1. tetragonal Ge2Mo: DFT-PBEsol resistivity at 300 K 32.0 μΩ cm [experimental value: Ge2Mo (phase not stated): resistivity = 153 μΩ cm]
2. CMo2NRu2 (space group Pm, #6): DFT-PBEsol resistivity at 300 K 47.5 μΩ cm
3. AuPdSi2Sr (space group I-4m2, #119): DFT-r2SCAN resistivity at 300 K 20.9 μΩ cm
4. BPt2 (space group Pnnm, #58): DFT-PBEsol resistivity at 300 K 12.9 μΩ cm
5. Ag2As2CaLa (space group P-3m1, #164): DFT-PBEsol resistivity at 300 K 56.4 μΩ cm
6. CuRh3 (space group P4/mmm, #123): DFT-r2SCAN resistivity at 300 K 6.5 μΩ cm
7. BaLaZn4 (space group P6/mmm, #191): DFT-PBEsol (remark: doubtful) resistivity at 300 K 108.6 μΩ cm
8. Al2MoPt (space group P4/mmm, #123): DFT-PBEsol resistivity at 300 K 23.3 μΩ cm
9. CSc3 (space group P63/mcm, #193): DFT-PBEsol resistivity at 300 K 65.3 μΩ cm
10. TaZnGaSi (space group I-4m2): DFT-PBEsol resistivity at 300 K 35.6 μΩ cm
11. Al5Si (space group P-62m, #189): DFT-PBEsol resistivity at 300 K 6.0 μΩ cm
12. AlCd4GaPd2 (space group P-6m2, #187), on the lattice of Mg4Pd2GaAl: DFT-PBEsol resistivity at 300 K 7.9 μΩ cm
13. CNVZr (space group P4/nmm, #129), on the lattice of VTiCN: DFT-PBEsol (remark: doubtful) resistivity at 300 K 46.2 μΩ cm
14. GeSr2Zn3 (space group Pmm2, #25): DFT-r2SCAN resistivity at 300 K 30.7 μΩ cm
15. Sc2TeSe (space group P63/mmc): DFT-PBEsol resistivity at 300 K 35.4 μΩ cm
16. N2Zr3 (space group R-3c, #167): DFT-PBEsol resistivity at 300 K 35.0 μΩ cm
17. TiNiSi (space group P4/nmm): DFT-r2SCAN resistivity at 300 K 34.0 μΩ cm
18. CuHfZr (space group P4/nmm, #129): DFT-r2SCAN resistivity at 300 K 32.7 μΩ cm
19. AlCaOSc2 (space group P4/mmm, #123): DFT-r2SCAN resistivity at 300 K 32.4 μΩ cm
20. IrNiCuAl3 (space group P4mm): DFT-PBEsol resistivity at 300 K 10.6 μΩ cm
21. L12 HfPt3 (space group Pm-3m): DFT-PBEsol resistivity at 300 K 7.1 μΩ cm
22. As2MoTa (space group Imm2, #44), +2% biaxial strain in the (100) plane: DFT-r2SCAN resistivity at 300 K 30.2 μΩ cm
23. CuMo2Ti (space group F-43m, #216): DFT-PBEsol (remark: doubtful) resistivity at 300 K 57.9 μΩ cm
24. Pt5Ag3 (space group R-3m), on the lattice of Pt5Pd3: DFT-r2SCAN resistivity at 300 K 6.6 μΩ cm